Calculated properties

At the r²SCAN level, La6CrGe2S14 (P1) shows a rms displacement at 298 K (Ge, a) of 0.077 Å, a rms displacement at 298 K (Ge, b) of 0.090 Å, a rms displacement at 298 K (Ge, c) of 0.092 Å, a rms displacement at 298 K (S, a) of 0.096 Å, a rms displacement at 298 K (S, b) of 0.095 Å and a rms displacement at 298 K (S, c) of 0.097 Å. According to r²SCAN, DyGaO$_{3}$ (Pnma, No. 62) has a rms displacement at 298 K (Dy, a) of 0.060 Å, a rms displacement at 298 K (Dy, b) of 0.066 Å, a rms displacement at 298 K (Dy, c) of 0.066 Å, a rms displacement at 298 K (Ga, a) of 0.060 Å, a rms displacement at 298 K (Ga, b) of 0.057 Å and a rms displacement at 298 K (Ga, c) of 0.059 Å. According to r²SCAN+U, GaCrSbO$_{6}$ (P4$_{2}$nm, No. 102) has a rms displacement at 298 K (O, c) of 0.062 Å and a rms displacement at 298 K (O, perpendicular to c) of 0.072 Å. According to r²SCAN+U, MnVO(PO$_{4}$) (P$\bar{1}$, No. 2) has a rms displacement at 298 K (Mn, a) of 0.073 Å, a rms displacement at 298 K (Mn, b) of 0.086 Å, a rms displacement at 298 K (Mn, c) of 0.088 Å, a rms displacement at 298 K (V, a) of 0.064 Å, a rms displacement at 298 K (V, b) of 0.070 Å and a rms displacement at 298 K (V, c) of 0.067 Å.